underdense amorphous InGaZnO4 of density 5.24 g/cm³, H atom (neighbours Zn at 1.81 Å (which has 3 O), In at 1.97 Å (4 O); nearest O at 2.79 and 2.97 Å) at an O vacancy holding one H (charge +1; as H on metal; the missing O was bonded to 1 In, 1 Ga and 1 Zn; nearest metals Zn at 1.9 Å, In at 2.2 Å, Zn at 2.7 Å, Ga at 2.9 Å and In at 3.2 Å)
functional: HSE06 on r2SCAN geometries
remark: such values missed their lab check, which had only other elements; a learned potential made the glass
quadrupole coupling C_Q of ²H: 0.056 MHz
field-gradient asymmetry η: 0.07